{"formula": "sorensenite (Na4Be2SnSi6O18·2H2O)", "case": "(100) slab, top layer a half layer of Be, then 2 O, from the bulk band edges", "xc": "r²SCAN", "conduction band minimum below the vacuum level [eV]": 2.22}